Computed values

Q: What does PBEsol give for substitutional vanadium on the titanium site in ZrTiFe2 (P4/mmm) (1 in 8)?
A: The ΔE_sub is 0.8 eV.

Task: estimate the optB88-vdW result for V substituting for Mo in Nb2Mo2O11 (R-3m) (1 in 4) (remark: doubtful: it includes the strain energy of another functional's geometry).
Answer: ΔE_sub 0.5 eV

Q: What does HSE06 give for the point defect Si_Ge (9-fold site) in ScNi6Ge4 (P-6m2) (1 in 12) (remark: doubtful: it includes the strain energy of another functional's geometry)?
A: The ΔE_sub is -0.8 eV.

Q: What does MACE-MPA-0 (machine-learned potential) give for the point defect Ta_V in Ag3VTe4 (Pmn21) (1 in 4)?
A: The ΔE_sub is 0.1 eV.

Task: estimate the r2SCAN+rVV10 result for the point defect Mn_Rh in ScRh2NiB (P4/mmm) (1 in 12).
Answer: ΔE_sub 1.5 eV

Q: What does r2SCAN+rVV10 give for the point defect Pb_Al (next to 6 Al and 6 Mn) in MnAl2 (Cmcm) (1 in 24) (remark: not the ground state; doubtful: it includes the strain energy of another functional's geometry)?
A: The ΔE_sub is 2.3 eV.

Q: What does HSE06 give for the point defect Ga_In (site 3 of 4) in In4Sn3O12 (P1) (1 in 8)?
A: The ΔE_sub is -0.3 eV.

Task: estimate the PBEsol result for Zn substituting for Cu in Hf4CuGaC2 (P-6m2) (1 in 4).
Answer: ΔE_sub -0.4 eV